We ran r2SCAN+rVV10 on Cs4Zr9N12 in P-1 and found that its ΔEf is -1.54 eV per atom.
When the (103) surface of ScWC2 in Pnma is calculated with r²SCAN, the surface energy σ is 2.14 J/m².
When the (001) surface of PdHf11O24 in P1 is calculated with r²SCAN, the surface energy σ is 1.27 J/m².
When BaBiSbTe in R3m is calculated with r2SCAN+rVV10, the V/N is 37.3 A^3/atom.
We ran r²SCAN on B2SO6 in P21/c and found that its magnetic moment is 0.00 μ_B/atom.
We ran r²SCAN on Ag7PtF4 in P3m1 (no spin) and found that its V/N is 14.7 A^3/atom.
When AcCoC2 in Amm2 is calculated with r²SCAN, the calculated density is 8.78 g/cm³, the formation energy ΔEcp relative to the most competing phases is 24 meV atom⁻¹, the cohesive energy of the solid is 6.04 eV per atom and the DOS at EF is 0.31 per eV per atom.
We ran r²SCAN on a hydrogen interstitial (H_i) in Ta4VC5 in I4/m and found that its interstitial hydrogen binding energy is -1.61 eV, its V(host + one H atom) − V(host) is 3.5 Å3 and its Δμ_tot of the cell upon incorporation of a single H atom is 0.13 μB.
We ran r²SCAN on LiTmZrSe4 in P4122 and found that its bulk elastic modulus is 46 GPa.
We ran r²SCAN on SrCaNi4 in F-43m and found that its bulk elastic modulus is 90 GPa.
We ran r²SCAN on Ta7Ni18Pd3 in C2/m and found that its calculated density is 12.53 g/cm³, its formation energy ΔEcp relative to the most competing phases is 28 meV atom⁻¹, its cohesive energy of the solid is 5.75 eV per atom and its DOS at EF is 0.36 per eV per atom.
We ran band alignment (HSE06, as a correction to r2SCAN+rVV10) on the (301) surface of K2Pb2O3 in I213 (against: GaAs) (remark: from the mean of two faces 0.3 eV apart; about 1.0 eV more on a face of like energy) and found that its Ev(GaAs) − Ev (HSE06, lowest-energy facet) is -2.01 eV and its lowest carrier injection barrier from GaAs calculated with the HSE06 hybrid functional is -2.01 eV.